Computed values

zinc-blende gallium arsenide, boron-on-gallium substitution (B$_\text{Ga}$), defect charge 0, local symmetry Td by DFT-r2SCAN → average B–As bond length (4 bonds of the defect B, 64-site supercell, single k-point) 2.178 Å, net μ$_{spin}$ 0 μB
a-InGaZnO$_4$ (low density, 4.75 g/cc), Ga atom (bonded to 4 O; 3.38 Å from the defect) at interstitial H (charge +1; as a hydroxyl; nearest metals Ga at 2.4 Å, Zn at 2.6 Å, Ga at 3.2 Å, In at 3.2 Å and Ga at 3.4 Å) by DFT-r2SCAN (remark: not checked against measurements; a learned potential made the glass; includes a lasting rearrangement of the glass; without the cell's charged background, about 0.2 eV higher per unit of positive charge; with the core hole its sign may differ) → Ga 1s BE shift (initial state only) vs. mean Ga BE of the defect-free film -0.09 eV, initial-state chemical shift of the Ga 1s XPS binding energy from the same atom's defect-free value -0.06 eV